First-principles data

Task: estimate the r²SCAN with HSE06 band edges result for substitutional Al on the Sn site (Al_Sn) in Ca6SnO8 (calcium tin oxide) (Fm-3m) (in the growth limit that most favours this defect) (remark: further charges may be stable).
Answer: midgap formation energy 1.04 eV

Q: What does r²SCAN with HSE06 band edges give for substitutional La on the Ba site (La_Ba) in cubic Ba2YTaO6 (in the growth limit that most favours this defect) (remark: further charges may be stable; The perfect crystal gains by a distortion that a defect or a carrier set off in another calculation, so it is probably unstable at 0 K, and these numbers are for the undistorted form)?
A: The midgap formation energy is -0.94 eV.